DFT results

## Lu8Zr7N6 (space group R3m)
r2SCAN results
ΔHf: -1.16 eV atom⁻¹

## Pt2CuZn (space group P4/mmm)
r2SCAN results
ΔHf: -0.41 eV atom⁻¹

## YMoSbO6 (space group P-421m)
r²SCAN+U+rVV10 results
ΔHf: -2.42 eV atom⁻¹

## ScTi6TaN8 (space group Fm-3m)
revTPSS results
ΔHf: -1.77 eV atom⁻¹